DFT results

compound; symmetry; case; experiment; method; remark; result
Al2 Co1 Fe3 O8; P222_1; -; -; r2SCAN+U; -; "maximum local magnetic moment 3.79 μB; saturation magnetic polarisation J_s 0.25 T; ferromagnetic stabilization energy relative to the lowest competing magnetic order -105 meV per magnetic atom"
Co1 Sc1 Sn1; Pnma; -; -; r²SCAN; -; volume 19 A^3/atom
Cs2 Ge2 Hg3; I2_13; -; -; HSE06+D3; -; calculated electronic band gap 0.6 eV
K1 Rh1 Se2; R-3m; -; -; r2SCAN+rVV10; -; volume 22 A^3/atom
Ni7 Ta2 Ti4; R-3m; -; -; r²SCAN; the magnetic order is undecided; "maximum local magnetic moment 0.33 μB; saturation magnetic polarisation J_s 0.00 T; Fermi-level spin polarization magnitude 0.0 %; ferromagnetic stabilization energy relative to the lowest competing magnetic order -2 meV per magnetic atom"
Te; Pm-3m; -; "Te (P3121): cohesive energy 197 kJ/mol, or 2.04 eV per atom (atomisation energy); Te (rhombic): density 6.24 g/cm³ (293 K)"; GGA-PBE; -; "theoretical density 6.46 g cm⁻³; formation energy ΔE_cp relative to the most competing phases 46 meV per atom; cohesion energy 2.37 eV atom⁻¹; total DOS at the Fermi energy 0.59 per eV per atom"
Cu1 F2; Pna2_1; -; -; r²SCAN; -; "maximal altermagnetic spin-splitting energy 0.15 eV; average AM spin splitting 0.019 eV; E(lowest non-altermagnetic order) − E(lowest altermagnetic order) 3.9 meV per magnetic atom"
B2 Mn1 O4; Ama2; double counting: following, kelvin: 600; -; PBEsol+DMFT at 600 K, paramagnetic; -; "E_g (DMFT, paramagnetic) 6.2 eV; DMFT long-time local moment along one axis in the paramagnetic state, maximum over sites 4.9 μB; maximum DMFT instantaneous local moment √⟨m_z²⟩ 4.89 μB"
Co2 Li1 O4; P2/m; -; -; r²SCAN; the magnetic order is undecided; net spin moment 0.0 μB/atom
Bi1 Lu1 O3; R-3; -; -; r²SCAN; -; ΔE_f -2.5 eV atom⁻¹
Bi1 Cs1 Fe2 O5; P2/c; -; -; r2SCAN+U; -; "theoretical density 6.23 g cm⁻³; formation energy ΔE_cp relative to the most competing phases 5 meV per atom"
Cs1 K1 Te3; Pmmm; -; -; GGA-PBE; -; calculated min. direct gap 0.41 eV